First-principles data

compound  space group  method  remark  energy of mixing from Li2TaNbO6 and Na2TaNbO6 in the C2 structure [meV/atom]
NaLiTaNbO6  C2  PW91  doubtful: it includes the strain energy of another functional's geometry  -2.337